First-principles data

rhombohedral Bi2Te3, Pd_Bi by r²SCAN+rVV10 (remark: this charge state isn't settled) → nearest-neighbor Pd-Te distance (charge state +1) 2.73 Å, distance of the Pd atom from the lattice site, charge +1 0.34 Å, nearest-neighbor Pd-Te distance (charge state -1) 2.68 Å, distance of the Pd atom from the lattice site, charge -1 0.27 Å